Simulation summary

| Crystal | System | Functional | Remark | Result |
|---|---|---|---|---|
| (111) slab in vacuum with 5 cation layers cleaved from bulk cubic HfO2 (space group P-43m) | at -6% biaxial strain, bare, held to its symmetry | one-shot HSE06 on r2SCAN+rVV10 orbitals and geometries | not checked against measurements; keeps its phase only while its symmetry is held; the k-mesh can miss a band edge | ionization energy at the positive polar face 7.98 eV; VBM depth below the vacuum level of the negative polar face 8.30 eV; E_vac − E_CBM at the positive polar face 2.31 eV; electron affinity χ of the negatively poled surface 2.63 eV; computed energy gap (counting any surface states) 5.67 eV |
| freestanding (100)-oriented ZrO2 thin film 7 cation layers thick, cut from the ferroelectric orthorhombic Pca2_1 phase | polar axis along c, clean surfaces | r2SCAN+rVV10 | the same calculation in HSE06 missed its lab check; the k-mesh can miss a band edge | bulk-referenced ionization potential (average of the two surfaces) 7.79 eV |
| freestanding (010)-oriented Hf0.5Zr0.5O2 thin film 3 cation layers thick, cut from the ferroelectric orthorhombic Pca2_1 phase | polarization along the c axis, alternating Hf/Zr layers, bare surfaces | HSE06 on r2SCAN+rVV10 geometries | this method missed its lab check; it may have no barrier to the lower form; only metastable; the k-mesh can miss a band edge | ionization energy (IE) from the bulk VBM to the higher of the two faces' vacuum levels 8.63 eV; ionization energy (IE) from the bulk VBM to the lower of the two faces' vacuum levels 8.52 eV |